DFT results

r²SCAN+rVV10 gives Co1 Fe1 H2 O4 [Pm] a heat of formation of -1.4 eV atom⁻¹. r2SCAN gives LiAlS2 [Pmc21] a heat of formation of -1.5 eV atom⁻¹. r2SCAN predicts that As1 N1 V3 [Cmcm] has a heat of formation of -0.9 eV atom⁻¹. r2SCAN gives Ba1 Ga1 Sn1 [P3m1] a heat of formation of -0.7 eV atom⁻¹. PBE gives ZrFe6Ge6 [P6/mmm] a heat of formation of -0.3 eV atom⁻¹. r²SCAN+rVV10 predicts that Br6 Cs2 Np1 [Fm3̄m] has a heat of formation of -1.9 eV atom⁻¹. Experimentally, Br6 Cs2 Np1 (Fm-3m) has a formation enthalpy of -1682.3 kJ/mol (298.15 K). PBE gives Rb1 Sb1 Sr1 [P4/nmm] a heat of formation of -0.8 eV atom⁻¹. r2SCAN gives Mg1 Na2 O4 Si1 [Pc] a heat of formation of -2.7 eV atom⁻¹. r2SCAN predicts that Cd3 Tm1 [Cmcm] (without spin polarization) has a heat of formation of -0.3 eV atom⁻¹. r²SCAN+rVV10 predicts that Fe1 Ni2 Pt1 [I4/mmm] has a heat of formation of -0.2 eV atom⁻¹. r²SCAN+U predicts that Fe5 O6 [P1̄] has a heat of formation of -1.5 eV atom⁻¹. r2SCAN predicts that Al1 Au3 [Pm3̄m] has a heat of formation of -0.2 eV atom⁻¹. r2SCAN predicts that Mg2 Si2 Y1 [P4₂/mnm] has a heat of formation of -0.4 eV atom⁻¹. r2SCAN predicts that YbZrO3 [Pnma] has a heat of formation of -3.6 eV atom⁻¹. r2SCAN predicts that calcium hexafluorotitanate [R3̄] has a heat of formation of -3.9 eV atom⁻¹. r2SCAN predicts that Bi3 La3 Pb1 Pt3 [R3c] has a heat of formation of -1.0 eV atom⁻¹. HSE06 gives TlScS2 [P63/mmc] a heat of formation of -1.5 eV atom⁻¹. r2SCAN predicts that Na3 Pb1 Tl4 [I4̄2d] has a heat of formation of -0.1 eV atom⁻¹. PBE gives Cl6 Hg1 K2 [Fm3̄m] a heat of formation of -1.0 eV atom⁻¹. r2SCAN gives Ag2 Ca2 Pb1 [Immm] a heat of formation of -0.4 eV atom⁻¹. r²SCAN+rVV10 gives YAc3Te6 [P21/m] a heat of formation of -1.9 eV atom⁻¹. r²SCANh gives Au1 Cl3 Li2 [P2/c] a heat of formation of -1.5 eV atom⁻¹. HSEsol gives Cl6 In1 Tl3 [R3̄] a heat of formation of -1.1 eV atom⁻¹. r2SCAN gives Cr1 K1 Te2 [P3̄m1] a heat of formation of -0.8 eV atom⁻¹.